Simulation summary

Calculations on Ca2TeS in P4/mmm with revPBE yield an electron band mass of 0.33 mₑ.
Measurements on BP (F-43m) find an electron mass of 0.67 m_e (zincblende, 300 K). With DFT (PBEsol), we obtain for zinc blende BP an electron band mass of 0.31 mₑ.